formula & symmetry & case & method & remark & result & expt. \\
\hline
(112̄0)-oriented CoAuS₂ surface & R3̄m, #166 & 10.0 Å thick & GGA-PBEsol & - & E_vac − E_VBM 5.49 eV & - \\
BaBi2O4 & R-3m & sheet, 3 layers & r2SCAN+D3(BJ) & - & hole effective mass (harmonic mean over directions) 0.847 m0 & - \\
Zr₄Sc & C2/m, #12 & neutral Zrᵢ center, 30-atom supercell & r²SCAN & - & maximum displacement of a host atom from its unrelaxed position 2.140 angstrom & - \\
ScSeCl & Pmmn & sheet, 2 layers & rVV10 & - & cleavage energy 0.29 J m-2 & - \\
SnY₂N & P6₃/mmc, #194 & O_N center, 1 of 8 replaced & HSE & - & near-Fermi-level density of states (DOS, window half-width ≈ 0.4 eV) 0.300 states/eV per atom & - \\
FeCsF₄ & P4/nmm, #129 & neutral V_Cs center (site 1 of 2), 24-atom supercell & GGA-PBEsol & not the ground state; doubtful: the moment doesn't fit the electron count, so bands are partly filled on this k-mesh & total magnetization of the cell 18.77 Bohr magnetons; maximum site-projected spin moment 3.920 Bohr magnetons & - \\
B11 TiAg & P4/nmm & V substituting for Ti, 1 in 16 & r2SCAN+SOC & - & near-Fermi-level density of states (DOS, window half-width ≈ 0.4 eV) 0.602 states/eV per atom & - \\
WTi2SiC4 & P3m1 & (11-20) surface, 6.5 Å film & r²SCAN & - & average nearest-neighbor distance ⟨dNN⟩ 1.921 angstrom; film thickness measured between the outermost atomic centers 4.989 angstrom; minimum distance between any two atoms 1.788 angstrom & - \\
SnLiS₂ & R3̄m, #166 & neutral Liᵢ center, 28-atom supercell, referenced to the pure elements & LDA & doubtful: it includes the strain energy of another functional's geometry & E_f -1.34 eV & - \\
(100)-oriented Zn₅Ag₂Rh surface & I4/mmm, #139 & 7.8 Å thick & r²SCAN & - & E_surf 1.22 J m-2 & - \\
(112̄0)-oriented Ga₃InAsSb₃ surface & R3m, #160 & 6.5 Å thick & GGA-PBEsol & - & E_surf 0.51 J m-2 & - \\
Mo3Pt2N & P4132 & (001) surface, 3.4 Å film & HISS & doubtful: it includes the strain energy of another functional's geometry & E_surf 2.96 J m-2 & - \\
Ir3Sn4 & R-3m & (10-11) surface, 7.1 Å film & GGA-PBEsol & - & E_surf 1.09 J m-2 & - \\
Mo5RuAgAl & Pmm2 & Si substituting for Al, 1 in 4 & r²SCAN & - & a 4.926 angstrom; lattice parameter b 4.968 angstrom; lattice parameter c 4.969 angstrom; average of the 12 shortest interatomic distances from the doping site 2.732 angstrom; change in cell volume per atom -0.416 % & - \\
CrB-type NbB & - & - & LDA & - & near-Fermi-level density of states (DOS, window half-width ≈ 0.4 eV) 0.246 states/eV per atom & - \\
GaY₈Sb₃Te₄ & R3̄m, #166 & - & vdW-DF3-opt2 & - & near-Fermi-level density of states (DOS, window half-width ≈ 0.4 eV) 0.323 states/eV per atom & - \\
Al₃Ag₅ & Cm, #8 & neutral V_Al center (next to 8 Ag and 4 Al), 32-atom supercell & r²SCAN & - & average displacement of first-nearest-neighbor atoms away from the defect site -0.014 angstrom; maximum displacement of a host atom from its unrelaxed position 0.076 angstrom & - \\
Cu₄Ti₃ & I4/mmm, #139 & Sc_Ti center (10-fold site), 1 of 15 replaced & BEEF-vdW & doubtful: it includes the strain energy of another functional's geometry & substitutional energy -0.33 eV & - \\
RuRhCo & I4mm & neutral Ru vacancy, 27-atom cell, from the pure elements & HSE & doubtful: it includes the strain energy of another functional's geometry & E_f 0.70 eV & - \\
SnZnSb₂ & I4̄2d, #122 & Be_Zn center, 1 of 8 replaced & HSE & - & calculated maximum bandgap in the neighbourhood of the Fermi energy 0.618 eV; calculated E_gap (HOMO-LUMO) 0.618 eV & undoped SnZnSb2 (chalcopyrite, I-42d): band gap = 0.4 eV (298 K) \\
W₅Ti₃ & C2/m, #12 & neutral Cᵢ center, 24-atom supercell & r²SCAN & - & maximum displacement of a host atom from its unrelaxed position 0.253 angstrom & - \\
LiCeCu2P2 & P-3m1 & (11-20) surface, 5.9 Å film & optPBE-vdW & doubtful: it includes the strain energy of another functional's geometry & E_surf 1.22 J m-2 & - \\
V₅Se₂S₂ & C2/m, #12 & neutral vanadium-on-Se antisite defect, 27-atom supercell & HSE & - & near-Fermi-level density of states (DOS, window half-width ≈ 0.4 eV) 0.438 states/eV per atom & - \\
BiCdRbCl₆ & P312, #149 & - & LDA & doubtful & CBM effective mass 0.90 m0 & - \\